[DFT-HSE06] 4H-SiC, Rh(C), polytype 4H, cubic (k) C lattice site, charge state q = +1 (remark: from a small supercell, whose images affect the defect strongly): Rh–Si distance to the 3 nearest Si neighbors = 2.20 Å, stretching force constant between rhodium and each of its 3 nearest silicon atoms = 14.0 eV/Å², distance between Rh and its 4th closest Si neighbour = 2.25 Å, Rh–Si stretching force constant for the 4th nearest Si atom = 10.3 eV/Å²